Computed values

Task: estimate the DFT-LDA result for the point defect Nb_{Ta} (11-fold site) in orthorhombic TaRuB in Pmma (1 in 12) (remark: doubtful: it includes the strain energy of another functional's geometry).
Answer: substitution energy E_sub 0.15 eV